DFT results

When the band of the symmetric W-F stretch of F bonded to W (one mode per cell) at the reacting site after the step O-SiMe3* + WF6 → O-WF5* + SiMe3F (earlier: SiMe3(NMe2) binds at O-H and loses NMe2 as HNMe2) on α-cristobalite SiO2(101) slab bearing 4.9 single silanols (≡Si-OH) per square nanometer of surface (1.6 nm² cell) is calculated with r2SCAN+rVV10 (remark: such values missed their lab check in r2SCAN+rVV10; the product may have lower forms; less sure, as it couples to atoms that were held), the harm. freq. is 729 cm-1 and the harmonic frequency of the deuterated isotopologue (D replacing H) is 726 cm-1.